| crystal | symmetry | system | theory | remark | result |
|---|---|---|---|---|---|
| orthorhombic Sr₂AgGa₃ | Fmmm, #69 | silicon atom occupying a gallium lattice site (site 1 of 2), 1/18 substitution | PBEsol | - | density of states within about 0.4 eV of the Fermi energy 0.556 states/eV per atom |
| Y2IrSi2 | P4/mbm | (100) surface, 12.9 Å film | PBEsol | - | density of states within about 0.2 eV of the Fermi energy 0.635 states/eV per atom |
| zeta-Nb₂O₅ | - | rhodium atom occupying a niobium lattice site, 1/8 substitution | r2SCAN | - | theoretical HOMO-LUMO gap 0.628 eV |
| GaAlP2 | R-3m | (11-20) surface, 9.6 Å film | HSE03 | doubtful: it includes the strain energy of another functional's geometry | surface formation energy 1.0 J/m2 |
| orthorhombic CsHg₂GaSe₄ | I222, #23 | (010)-oriented surface, 12.4 Å thick film | r2SCAN | - | CBM depth below vacuum 3.9 eV |
| orthorhombic Cs₂Te₃ | Immm, #71 | (100)-oriented surface, 4.4 Å thick film | HSEsol | - | ionization energy 3.9 eV |
| SrCaSb | I4/mmm | (100) surface, 9.7 Å film | r2SCAN+D3(BJ)+SOC | doubtful: it includes the strain energy of another functional's geometry | surface formation energy 0.8 J/m2 |
| orthorhombic Y₅Co₂Si | Fmmm, #69 | calcium atom occupying an yttrium lattice site (5-fold site), 1/20 substitution | HSE06 | doubtful: it relaxed to a cell whose proportions differ from the given one's by over 8% | substitution energy E_sub 0.3 eV |
| rhombohedral ordered Sr₀.₅Ca₀.₅F | R3̄m, #166 | - | HSE06 | - | E_form -3.0 eV atom⁻¹ |
| Zr4CoNiPt2 | Pm | - | SG4 | - | average volume per atom 17 Å3/atom |
| hexagonal Mg₃Pt₃In₂ | P6₃/mcm, #193 | neutral boron interstitial, 32 atoms/cell | PBEsol | - | density of states within about 0.4 eV of the Fermi energy 0.341 states/eV per atom |
| tetragonal NaAlSe₂ | I4̄2d, #122 | (110)-oriented surface, 7.0 Å thick film | rev-vdW-DF2 | - | CBM depth below vacuum 3.1 eV |
| tetragonal YFe₄Sn₆ | I4̄2m, #121 | - | MACE-MPA-0 (machine-learned potential) | - | average volume per atom 20 Å3/atom |
| monoclinic TiNbSi₄ | C2/m, #12 | (110)-oriented surface, 10.2 Å thick film | PBEsol | - | work function φ 3.7 eV |
| PtCu6 | R-3 | - | PET-OMat-S (machine-learned potential) | - | E_form -0.1 eV atom⁻¹ |
| RbAgZnSe2 | C2/m | Pb substituting for Ag, 1 in 6 | DD-r2SCANH | - | theoretical HOMO-LUMO gap 1.669 eV; total spin moment m_s of the cell 1 μB; maximum site-projected spin moment 0.269 μB |
| tetragonal Ti₂Rh₈ZnIn₃Ga₂ | I4/mmm, #139 | - | r2SCAN | - | theoretical density 10.23 g/cm3; average nearest-neighbour interatomic distance 2.647 Å; cell parameter a 6.103 Å; cell length c 12.79 Å; average distance d_avg from Zn to the 8 nearest atoms 2.616 Å; average distance d_avg from In to the 8 nearest atoms 2.710 Å |
| hexagonal TiNiSi | P6̄2m, #189 | neutral nickel vacancy, 27 atoms/cell | PBEsol | - | density of states within about 0.4 eV of the Fermi energy 0.696 states/eV per atom |
| GdOs2Si2 | I4/mmm | - | HSE06 | - | density of states within about 0.4 eV of the Fermi energy 0.377 states/eV per atom; DOS spin polarization near E_F -3.16 %; maximum site-projected spin moment 7.147 μB |
| tetragonal BaAg₂GaGe | P4/nmm, #129 | - | LDA | - | theoretical band gap 0.0 eV |
| tetragonal TaPt₈ | I4/mmm, #139 | (001)-oriented surface, 5.9 Å thick film | SG4 | - | work function φ 5.2 eV |
| rhombohedral In₃Se₄ | R3̄m, #166 | - | optB86b-vdW | - | density of states within about 0.4 eV of the Fermi energy 0.186 states/eV per atom |
| RuCo2NiAl4 | P4/mmm | Pd substituting for Ru, 1 in 4 | HSE06 | - | substitution energy E_sub 0.1 eV |
| tetragonal Ti₂CrGa₂ | P4/mbm, #127 | - | PBEsol | - | net spin moment 0.2 μB/atom |
| trigonal Co₄Ni₂Cu | P3m1, #156 | - | r2SCAN | - | density of states within about 0.4 eV of the Fermi energy 0.806 states/eV per atom; DOS spin polarization near E_F -65.78 %; Hill shear modulus 93.49 GPa; Young's modulus E in the Hill approximation 244.3 GPa; elastic stiffness constant C11 373.9 GPa; elastic stiffness constant C12 167.4 GPa |
| monoclinic Sr₂SiO₄ | P2₁/m, #11 | (110)-oriented surface, 7.7 Å thick film | LDA | - | CBM depth below vacuum 1.4 eV |
| monoclinic Zr₃InC | C2/m, #12 | - | r2SCAN | - | average volume per atom 19 Å3/atom |
| orthorhombic ordered Hg₀.₄Zn₀.₆S₀.₄Te₀.₆ | Imm2, #44 | - | Stillinger-Weber (force field) | - | lowest zone-center optical phonon frequency (negative if imaginary) 37.95 cm^-1 |
| triclinic Ge₂SbS₃ | P1̄, #2 | selenium atom occupying an antimony lattice site, 1/6 substitution | rVV10 | - | density of states within about 0.4 eV of the Fermi energy 0.194 states/eV per atom |
| Ag5In4 | P-1 | - | r2SCAN+D3(BJ)-ATM | - | density of states within about 0.4 eV of the Fermi energy 0.318 states/eV per atom |
| orthorhombic Mg₃Pd₃Ga₂ | Cmcm, #63 | (110)-oriented surface, 7.7 Å thick film | HSE12s | - | theoretical band gap 0.0 eV |
| orthorhombic Ag₂CuAl₂ | Imm2, #44 | - | SCAN+rVV10 | - | theoretical band gap 0.0 eV |